Task: estimate the CCSD(T)//ωB97X-D3(BJ) result for the gas-phase dissociation HiPr-fmd → CH3CHNCHNHCH(CH3)2 + CH3 (parent molecule: N,N'-diisopropylformamidine) (remark: not checked against measurements).
Answer: BDE(0 K) 3.33 eV

Task: estimate the r2SCAN result for the Cu_i–Zr_Hf center in monoclinic hafnium(IV) oxide (charge -1, atom: Zr with 7 O at 2.12 to 2.30 Å and 1 Cu at 2.58 Å, part of the defect).
Answer: Zr Bader charge q (ground state) 2.43 e

Task: estimate the HSE06 on r2SCAN geometries result for an O atom (bonded to 1 In and 3 Zn; 3.33 Å from the defect) at an O vacancy holding two H (charge 0; as two H on metals; the missing O was bonded to 4 Zn; nearest metals Zn at 1.9 Å, Zn at 1.9 Å, Zn at 2.3 Å, Zn at 2.4 Å and Zn at 3.1 Å) in amorphous indium-zinc oxide (1:5 In:Zn) (remark: such values missed their lab check; a learned potential made the glass).
Answer: ¹⁷O C_Q 1.64 MHz

Task: estimate the PBEsol on r2SCAN+rVV10 geometries result for a short-circuited TiN(111)/ZrO2(001)/TiN(111) capacitor with a polar Pca2_1 film and Ti-terminated electrodes (8 cation planes thick, rock-salt TiN strained to fit the film, abrupt single-domain model, polarization counted from cubic fluorite, with 1/2 O removed for each outermost cation at its top interface) (remark: not checked against measurements; a band edge is near the Fermi level in r2SCAN+rVV10, so carriers may spill into the film; electrons in the film probably pin an interface's barrier; such voltages were far off in lab checks, mostly with the wrong sign).
Answer: built-in bias from the top-minus-bottom electron barrier difference at zero electric displacement -0.19 V

Q: What does RPBE give for an ordered alloy with Ge substituting for 1 of 8 Ga atoms in gallium monoarsenide (GaAs) (F-43m, cubic) (electrically neutral F-43m cell of Ga7GeAs8, shear loading along [11-2] on (111), fully relaxed apart from the imposed shear)?
A: The true shear stress τ at γ = 42% is 4.51 GPa, the true shear stress τ at γ = 45.5% is 4.49 GPa and the true shear stress τ at γ = 49% is 4.20 GPa.

Task: estimate the DD-PBE0 on HSE06 geometries result for the V_Al–Ga_Al center in α-aluminum(III) oxide (charge state -1, total spin 1, approximate point group C1).
Answer: total spin-up minus spin-down population of the Al atoms -0.04 electrons, total spin-up minus spin-down population of the Ga atoms 0.00 electrons and total spin-up minus spin-down population of the O atoms 2.04 electrons

Task: estimate the rev-vdW-DF2 result for the reaction H2* → 2 H* on Ru/Si-terminated CsCl-type RuSi(110) precovered with 14.4 Si per nm² (slab cell with a surface area of 0.97 nm²) (remark: not checked against measurements; the surface itself rearranges).
Answer: reaction energy with each species adsorbed separately -0.43 eV

Task: estimate the optB88-vdW//rev-vdW-DF2 result for the surface reaction CCCHC(C)O* → CCCHCC* + O* over θ-CuAl2(101) (Al/Cu termination) (remark: the same calculation in rev-vdW-DF2 missed its lab check; the surface itself rearranges; a much lower path may exist).
Answer: activation barrier relative to the adsorbed reactant 1.28 eV

Task: estimate the PBE0-D3(BJ) on r2SCAN+rVV10 geometries result for the reaction Si-O + H2 → Si-H + H-O of one molecule with one Si-O bond in amorphous Si4O5N2 (at one 1.62 Å bond picked as typical, with the attacked Si bonded to 3 O and 1 N, and the leaving O to 2 Si at an angle of 124° to the bond) (remark: a learned potential made the glass; the attacked bond doesn't fully break).
Answer: calculated E_LUMO − E_HOMO at Γ for the TS cell 6.55 eV and calculated cell bandgap at the Γ point after the reaction 6.73 eV

Q: What does HSE06 give for interstitial H next to interstitial H in ZrSiO4 (I41/amd) (charge +1, spin 1/2, about C1 symmetry, nucleus: Zr with 8 O at 2.16 to 2.49 Å, with the most spin) (remark: hardly checked against measurements for such a metal; this charge is never the stable one; much of the isotropic part may be the PAW potential's error; the isotropic part is numerically unsure by about 3 MHz; the orbital term is left out, and may be large; the isotropic part lacks core polarization)?
A: The ⁹¹Zr isotropic hyperfine coupling constant is 157 MHz.

Task: estimate the r2SCAN result for MgZnO2 (Pmc2₁) containing 6.6×10²⁰ cm⁻³ Si dopants on Mg sites (Si occupancy of 3.12% of the Mg sites) (ordered alloy supercell, periodic charge-neutral doping, pristine r2SCAN lattice constants, SOC not included) (remark: the same calculation in HSE06 missed its lab check).
Answer: optical band gap widening of the undoped host with the same number of electrons in the rigid-band model 1.109 eV, optical effective mass m*_opt from rigidly filling the undoped host's conduction band with as many electrons 0.506 m0 and rigid-band unscreened plasma energy of the pristine host at equal electron density 1.90 eV

Q: What does rev-vdW-DF2 give for the reaction Ru(PhEt)(chd)* → Ru(cyclo[C(CH2CH2)CHCHCHCHCH])(chd)* + H* on Ru(10-15) precovered with 1.2 PhEt per nm² (1.69 nm² cell, PhEt: ethylbenzene, chd: 1,3-cyclohexadiene) (remark: this method missed its lab check on clean surfaces' barriers)?
A: The Ea,app (from the gas-phase reactant) is -4.34 eV and the transition-state destabilisation relative to the clean surface, both energies referenced to the gas (positive = less stable) is 0.69 eV.